First-principles data

* Ir₃HfCa₂ (P6₃/mmc): HSE12 electronic density of states near the Fermi level (within about 0.4 eV) 0.442 states/eV per atom
* LaLiGe₂ (Pnma), Si on the Ge site (Si_Ge) (4-fold site), site fraction 1/16: HISS electronic density of states near the Fermi level (within about 0.4 eV) 0.196 states/eV per atom
* Sn₄PtRh₃Ca₂ (P4̄m2), neutral Rh vacancy (V_Rh) (5-fold site), periodic cell with 30 atoms: r2SCAN electronic density of states near the Fermi level (within about 0.4 eV) 0.525 states/eV per atom
* CaIr2Zn4 (I4/mmm), neutral Ca vacancy, 28-atom cell: r2SCAN+SOC electronic density of states near the Fermi level (within about 0.4 eV) 0.494 states/eV per atom
* K2NbSnO6 (Fm-3m), neutral Nb vacancy, 40-atom cell: mBEEF electronic density of states near the Fermi level (within about 0.4 eV) 0.847 states/eV per atom
* In₃Cu₂Au₃Pd (P6̄2m), neutral B interstitial (Bᵢ), periodic cell with 27 atoms: r2SCAN electronic density of states near the Fermi level (within about 0.4 eV) 0.271 states/eV per atom
* Al₄Ca₅ (C2/m): r2SCAN electronic density of states near the Fermi level (within about 0.4 eV) 0.668 states/eV per atom
* Pd3AgO6 (Cmmm): PBEsol electronic density of states near the Fermi level (within about 0.4 eV) 0.342 states/eV per atom
* Rh3CuAl2 (P4/mmm), Sn substituting for Al, 1 in 8: HSE12s electronic density of states near the Fermi level (within about 0.4 eV) 0.300 states/eV per atom
* ordered Ge₀.₇₅Sn₀.₂₅Pb (Cm): PBEsol electronic density of states near the Fermi level (within about 0.4 eV) 0.229 states/eV per atom
* Zn₂Pt₃La₂ (P2₁/m): AM05 electronic density of states near the Fermi level (within about 0.4 eV) 0.514 states/eV per atom
* AlNi₅ (P6̄2m), Sn on the Al site (Sn_Al), site fraction 1/6: r2SCAN electronic density of states near the Fermi level (within about 0.4 eV) 1.060 states/eV per atom, electron spin polarization in an energy window around E_F -55.94 %, total spin magnetic moment of the cell 13.17 μ_B, maximum local spin moment 0.584 μ_B